Task: estimate the r2SCAN meta-GGA result for tetragonal AuPtHf (space group P4/nmm, no. 129).
Answer: C11 241 GPa, C12 176 GPa, C13 130 GPa, C33 334 GPa, C44 71.9 GPa and C66 126 GPa

Task: estimate the r2SCAN meta-GGA result for ZnMnCrS4 (space group Imma).
Answer: C44 49.5 GPa, C55 48.4 GPa and C66 15.5 GPa

Q: What does r2SCAN meta-GGA give for SrLa3Rh4O12 (space group Pm)?
A: The C11 is 251 GPa, the C12 is 139 GPa, the C13 is 175 GPa, the C22 is 311 GPa, the C23 is 141 GPa and the C33 is 225 GPa.

Task: estimate the r2SCAN meta-GGA result for raspite (lead(II) tungstate) (space group P2_1/c, no. 14).
Answer: C46 4.3 GPa